DFT results

rVV10 predicts that Re2SeTe3 (P-1) has a computed E_g of 0.39 eV.
HSE gives GdY3Cu2O8 (Amm2) (remark: doubtful) a net spin moment of 0.50 μB/atom.
r²SCAN gives a neutral Zn vacancy (site 2 of 3) in Au4Zn3In (P4/mmm) (32-atom cell) a density of states within about 0.4 eV of the Fermi energy of 0.265 states/eV per atom.
r²SCAN predicts that the Sn(Al) defect (site 1 of 2) in ordered AlTa₀.₅Nb₀.₅O₄ (Cm) (1 in 8) (remark: doubtful) has a net μ_spin per cell of 0.334 Bohr magnetons and a largest local magnetic moment (spin contribution) of 0.058 Bohr magnetons.
vdW-DF3-opt2 gives Pt5Cu (P4/mmm) (remark: doubtful: it includes the strain energy of another functional's geometry) a formation energy of -0.04 eV atom⁻¹.
GGA-PBEsol predicts that La4Fe3CoSn4N4 (I-42m) has an average volume per atom of 17.8 A^3/atom.
r²SCAN gives BaIrIn₂(112̄0) surface (R3m) (9.3 Å film) a nearest-neighbor distance averaged over all atoms of 2.815 Å, a slab thickness between the outermost nuclei of 7.708 Å and a shortest interatomic distance of 2.657 Å.
r²SCAN predicts that the Ru(Al) defect in CsCl-type RhAl (6.25% Ru) (remark: doubtful) has a net μ_spin per cell of 3.55 Bohr magnetons and a largest local magnetic moment (spin contribution) of 2.200 Bohr magnetons.
GGA-PBEsol gives K substituting for Sr in Sr2Pt3AgSb4 (C222) (1 in 6) a density of states within about 0.4 eV of the Fermi energy of 0.396 states/eV per atom.
PET-MAD-S 1.6+D3(BJ) (machine-learned potential) gives GaBiV₂O₈ (P1̄) an average volume per atom of 11.4 A^3/atom.
MACE-MPA-0 (machine-learned potential) predicts that the S(Cu)× defect in CsCuS (Cmcm) (36-atom cell, from the pure elements) has a formation enthalpy of 0.60 eV.
r2SCAN+SOC predicts that the (010) surface of Ba2CN2Br2 (C2/m) (11.5 Å film) has a surface energy σ of 0.36 J m-2.